First-principles data

PBEsol+DMFT gives NbBSe (R-3m) a largest lasting moment of a d shell in the paramagnet of 0.073 μB, a largest instantaneous moment of a d shell of 1.681 μB and a mass enhancement of the quasiparticles of 1.055.